DFT-r2SCAN run on SrPdGaAl [R3m] finished: ⟨V_Bader⟩(Sr) = 21.6 Å3, ⟨V_Bader⟩(Pd) = 30.8 Å3, ⟨V_Bader⟩(Ga) = 23.7 Å3, ⟨V_Bader⟩(Al) = 16.0 Å3
DFT-r2SCAN run on TlPb2NpO8 [Cmmm] finished: ΔH_f = -1.59 eV atom⁻¹
r²SCAN+U run on MnGe2F6 [P2_1/c] finished: bulk modulus K = 14 GPa
r²SCAN+rVV10 run on Ba2ZrSe4 [I4/mmm] finished: splitting of the top two valence bands = 0.08 eV
r²SCAN+rVV10 run on RbHg2InCl8 [P-1] finished: number of electrons in occupied 5p states per In atom = 1.4, number of electrons in occupied 3p states per Cl atom = 5.5, occupied Cl 3p band center relative to the valence band maximum = -1.47 eV
DFT-r2SCAN run on Zr5TiAl3 [P6_3/mcm] finished: magnetic moment per atom = 0.00 μB/atom
DFT-r2SCAN run on VNi5In [P4/mmm] finished: plasma energy = 2.11 eV, rms electron group velocity at E_F = 2.62 ×10⁵ m/s, figure of merit ρ_0λ = 34.8 ×10⁻¹⁶ Ω m², minimum unscreened plasma frequency = 1.89 eV, largest intraband plasma frequency = 2.51 eV, resistivity scaling figure of merit ρλ for the best axis = 26.9 ×10⁻¹⁶ Ω m²
DFT-r2SCAN run on TaNb2C2 [Immm] finished: interband imaginary permittivity ε″ at 0.5 eV = 31, interband imaginary permittivity ε″ at 0.75 eV = 27, interband imaginary permittivity ε″ at 1 eV = 23, interband imaginary permittivity ε″ at 1.25 eV = 23, interband imaginary permittivity ε″ at 1.5 eV = 24, interband imaginary permittivity ε″ at 2 eV = 22
r²SCAN+rVV10 run on K2SrCdP2 [Pmc2_1] finished: m_e* (DOS) = 0.19 mₑ, conduction band effective density of states N_c at 300 K = 2.1e+18 cm⁻³, E_CB2 − E_CB1 = 1.17 eV, valence-band hole effective mass = 1.2 mₑ, hole density-of-states effective mass = 2.3 mₑ, valence band effective density of states N_v at 300 K = 8.9e+19 cm⁻³
DFT-r2SCAN run on Dy2Pt7In16 [Cmmm] finished: mean interband ε″ (800–2500 nm) = 36
DFT-r2SCAN run on Y6MgAl5 [Cmmm] finished: reflectance at 450 nm = 58 %, reflectance at 550 nm = 61 %, reflectance at 633 nm = 61 %, reflectance at 650 nm = 62 %
DFT-r2SCAN run on VFeZn [I4mm] finished: mean interband ε″ (800–2500 nm) = 25